First-principles data

At the SCAN level, LiGaTe$_2$ (lithium gallium ditelluride) [I4/mcm] (remark: doubtful: it includes the strain energy of another functional's geometry) shows a ΔH$_f$ of -0.57 eV atom⁻¹.
At the PET-OMat-S (machine-learned potential) level, MgZn$_5$Se$_4$Te$_2$ [P3m1] shows a ΔH$_f$ of -0.69 eV atom⁻¹.
At the DFT-r2SCAN level, NiCu$_2$Al [F$\bar{4}$3m] shows a ΔH$_f$ of -0.27 eV atom⁻¹.
According to DFT-r2SCAN, Ni6InSb [P-6m2] has a ΔH$_f$ of -0.09 eV atom⁻¹.
According to DFT-r2SCAN, Al2NP [P-4m2] has a ΔH$_f$ of -0.92 eV atom⁻¹.
At the DFT-HSE06 level, Ru$_3$NiAl$_4$ [Pmmm] (remark: doubtful: it includes the strain energy of another functional's geometry) shows a ΔH$_f$ of -0.89 eV atom⁻¹.
At the r2SCAN-L level, ScNbC$_2$ [R$\bar{3}$m] shows a ΔH$_f$ of -0.79 eV atom⁻¹.
According to optB86b-vdW, Pt$_2$NiAl [P4/mmm] has a ΔH$_f$ of -0.67 eV atom⁻¹.
According to r2SCAN+SOC, Y$_3$AgZn$_2$ [P4/mmm] has a ΔH$_f$ of -0.39 eV atom⁻¹.
At the MS-PBEl level, Ge$_3$N$_4$ (trigermanium tetranitride) [I$\bar{4}$3d] shows a ΔH$_f$ of 0.05 eV atom⁻¹. In experiments on Ge3N4 (phase not stated), the formation enthalpy is -15.1 kcal/mol (298 K).
According to SevenNet-0 (machine-learned potential), NaRhS$_2$ [P$\bar{3}$m1] has a ΔH$_f$ of -0.73 eV atom⁻¹.
At the DFT-r2SCAN level, Ba$_2$GeAl [R3m] shows a ΔH$_f$ of -0.45 eV atom⁻¹.